{"compound": "CHCHCH adsorbed on Si-terminated tetragonal MoSi2(112)", "method": "rev-vdW-DF2", "remark": "this method missed its lab check", "formation energy w.r.t. CH4(g) + H2(g) [eV]": 3.19}
{"compound": "gas-phase dissociative electron attachment e⁻ + Hthd → (CH3)3CC(O)CHC(OH)C(CH2)(CH3)2 + H⁻", "system": "parent molecule: 2,2,6,6-tetramethyl-3,5-heptanedione (enol)", "method": "B2GP-PLYP-D3(BJ)//ωB97X-D3(BJ)", "remark": "not checked against measurements", "thermochemical threshold at 0 K [eV]": 3.75}
{"compound": "W(110) (clean surface)", "system": "reaction Zr(NMe2)4 → C8H23N4Zr* + H* (by C-H scission; Zr(NMe2)4 = tetrakis(dimethylamido)zirconium) at a full inhibitor layer of (dimethylamino)trimethylsilane (bound by SiMe3(NMe2) → SiC5H14N* + ½ H2; 2.0 per nm²), supercell area of 1.48 nm²", "method": "rev-vdW-DF2//r²SCAN+rVV10", "remark": "not checked against measurements; a product has no bond to the surface, and might desorb; the inhibitors move aside, over an unknown barrier", "energy change of reaction from isolated reactants to adsorbed products [eV]": 0.34}
{"compound": "Gd-doped zinc-blende Al0.67Sc0.33N (4.17% of cations replaced)", "system": "stress-free, Al30Sc16Gd2N48 SQS supercell, one configuration", "method": "HSE06 on r²SCAN+rVV10 geometries", "remark": "not checked against measurements", "E − Ewz [meV per formula unit]": 125.4}
{"compound": "V_O near the interface of orthorhombic Hf0.5Zr0.5O2 with its (100) face on amorphous SiO2", "system": "within a-SiO2, 3.0 Å beyond interface 1, first shell of 2 Si", "method": "TASK", "remark": "one site in one model; the same calculation in HSE06 missed its lab check", "defect charge transition energy (+2/0) above the valence band edge of orthorhombic Hf0.5Zr0.5O2 [eV]": 1.89}
{"compound": "bare (100) face of TiN", "system": "reaction [C2H5O]* + MoF6 → F* + [C2H5O]MoF5 at a full inhibitor layer of ethanol (bound by EtOH → C2H5O* + ½ H2; 6.7 per nm²), in-plane cell area 1.78 nm², pressure of the gas 10 Pa", "method": "transition-state theory on rev-vdW-DF2//r²SCAN+rVV10", "remark": "not checked against measurements; each molecule is taken to wait as the bound ion; from a constrained structure, not a true saddle; with estimated vibrations", "log10 of the reaction probability per surface collision at 400 °C": -8.5}
{"compound": "single F atom inserted into amorphous WN", "system": "in one cell, at the highest saddle of the easiest endless path, with nearby atoms W 1.94, N 2.13, W 2.35 Å away", "method": "r2SCAN meta-GGA", "remark": "a learned potential made the glass", "net Bader charge of the fluorine atom [e]": -0.74, "F partial volume (approx.) [Å^3]": 11.7, "maximum host-atom displacement (N atom) [Å]": 1.46}
{"compound": "wurtzite GaN with Sc on 50% of the cation sites", "system": "(0001) film at +2% biaxial strain, one quasi-random Ga24Sc24N48 cell, uniform polarization reversal through the layered hexagonal structure", "method": "r²SCAN+rVV10", "volume per cation site at the transition state [Å^3]": 23.70, "c/a ratio at the transition state": 1.332, "computed VBM–CBM gap (at the transition state) [eV]": 1.72}
{"compound": "Al(CH3)3Cl* → Al(CH3)3* + Cl* on Al/Co-terminated CoAl(110)", "method": "rev-vdW-DF2", "remark": "the barrier may be too low, as DFT didn't follow the whole path", "Al-Cl bond length in the transition state (breaking bond) [Å]": 2.83, "ν_imag of the transition state (magnitude, slab frozen) [cm⁻¹]": 36, "net atomic Bader charges summed over the adsorbate in the transition state [e]": -0.64, "ΔZPE‡ (forward) [eV]": -0.02}
{"compound": "TeO2Cl⁺ (rearranged) + Cl + 2e⁻ channel in the electron ionization of gas-phase TeO2Cl2", "method": "ωB97M-V//ωB97X-D3(BJ)", "remark": "not checked against measurements", "thermochemical threshold at 0 K [eV]": 11.62}
{"compound": "amorphous InGaZnO4 generated with a cooling rate of 270 K/ps", "system": "Ga atom (bonded to 4 O; 3.48 Å from the defect) at an O vacancy holding one H (charge -1; as H on metal; the missing O was bonded to 2 In and 2 Ga; nearest metals Ga at 1.8 Å, Ga at 2.3 Å, In at 2.5 Å, Zn at 3.4 Å and In at 3.5 Å)", "method": "LAK on r²SCAN geometries", "remark": "such values missed their lab check; a learned potential made the glass; the structure isn't a minimum in HSE06; it may ionize in a larger cell; metals trap two of the electrons, and in HSE06 such forms are almost never as stable as charge +1; includes a lasting rearrangement of the glass", "⁷¹Ga C_Q [MHz]": 21.1}
{"compound": "reaction H2O* + F* → HF* + OH* on Mo(110) precovered with 10.7 F per nm²", "system": "A = 1.12 nm²", "method": "harmonic transition-state theory on RPBE//rev-vdW-DF2", "remark": "the layer rearranges into a higher form than its reference, and a lower one may exist; the layer has a lower arrangement that the search missed", "log10 k_fwd (s⁻¹ per site, unit coverages) at 200 °C": 9.2, "log10 k_fwd (s⁻¹ per site, unit coverages) at 300 °C": 10.1, "log10 k_fwd (s⁻¹ per site, unit coverages) at 400 °C": 10.8}
{"compound": "(010)-oriented 180° domain boundary in polar orthorhombic ZrO2, space group Pca2_1", "system": "with the tetragonal pattern reversed and the polar layers in register, which is locally Pbca, strained across the polar axis by 0% along a and +3% along b", "method": "HSE06 on r²SCAN+rVV10 geometries", "remark": "not checked against measurements", "domain wall energy [mJ/m²]": 25, "coherent domain-wall motion barrier per step, with O kept in its cation tetrahedron [mJ/m²]": 457.3}
{"compound": "free-standing wurtzite (P6_3mc) AlN(11-20) slab with 10 cation layers", "system": "H2O adsorbed on both faces, 1 per 27 Å² on each", "method": "r²SCAN+rVV10", "remark": "not checked against measurements", "bulk-referenced out-of-plane strain between cation planes 1 and 2 (labeled from the surface, two-face average) [%]": -6.1, "bulk-referenced out-of-plane strain between cation planes 2 and 3 (labeled from the surface, two-face average) [%]": 1.2, "bulk-referenced out-of-plane strain between cation planes 3 and 4 (labeled from the surface, two-face average) [%]": 0.1, "bulk-referenced out-of-plane strain between cation planes 4 and 5 (labeled from the surface, two-face average) [%]": -0.1, "bulk-referenced out-of-plane strain between cation planes 5 and 6 (labeled from the surface, two-face average) [%]": 0.1}
{"compound": "WSi2 (tungsten silicide)", "space_group": "I4/mmm, No. 139", "system": "C11b, uniaxial tension along [100] superimposed on a constant 4 GPa hydrostatic pressure, remaining stresses relaxed, stress and strain zeroed at the hydrostatic state", "method": "r2SCAN meta-GGA", "remark": "past the first instability in r2SCAN", "min. Si-Si distance at max. stress (neighbors defined at zero strain) [Å]": 2.5, "maximum Si-Si distance at maximum stress among pairs that are neighbors at zero strain [Å]": 2.73, "smallest tungsten–silicon separation at maximum stress between atoms that were neighbours at zero strain [Å]": 2.57, "longest W-Si distance at maximum stress among pairs that are neighbours in the undeformed lattice [Å]": 2.70}
{"compound": "gas-phase electron-impact dissociative ionization SiF3 + e⁻ → F⁺ + SiF2 + 2e⁻", "method": "PBE0-D3(BJ)//ωB97X-D3(BJ)", "remark": "not checked against measurements", "thermochemical threshold at 0 K [eV]": 21.94}